Computed values

In experiments on SrSnO3 (orthorhombic perovskite, Pnma), the band gap is 4.27 eV (indirect). At the vdW-DF-cx level, strontium stannate (No. 74) shows a calculated bandgap energy of 1.91 eV. According to PET-OMat-S (machine-learned potential), Nb2V4N3 (C2) has a polycrystalline shear wave velocity of 3.930 km s⁻¹ and an elastic Debye temperature θD of 576.2 K.